* clean GaSb(110), neutral Se atom on Sb's site, 1.58 nm² cell: r2SCAN+rVV10 q(Se) from Bader partitioning, first atomic layer -0.78 e, net Bader charge on the Se atom in the second atomic layer -0.80 e, Bader charge of the Se atom in the third atomic layer -0.78 e, selenium Bader charge, fourth atomic layer -0.78 e, Bader charge of Se in the fifth subsurface layer -0.76 e